Calculated properties

potassium magnesium vanadium oxide (K₂MgV₂O₇) in P4₂/mnm by DFT (r2SCAN) -> calculated E_g^dir 4.06 eV
Mg₂AgAu₂ intermetallic in P4/mbm by DFT (r2SCAN) -> Im ε_inter at ħω = 3 eV 3.1, Im ε_inter at ħω = 5 eV 3.1
yttrium molybdenum carbide (Y₅Mo₂C₇) in Cmmm by DFT (r2SCAN) -> average imaginary part of the interband relative permittivity (800–2500 nm) 17
HfPd₂Cu intermetallic in Pmmn by DFT (r2SCAN) -> abs(C_Q) for Pd 49.9 MHz, highest zero-field quadrupole resonance frequency of the Pd nuclei 14.3 MHz, principal EFG component V_zz at the Cu site 5.21 ×10²¹ V/m², Cu quadrupolar asymmetry parameter η_Q 0.23, abs(C_Q) for Cu 27.7 MHz, highest zero-field quadrupole resonance frequency of the Cu nuclei 14.0 MHz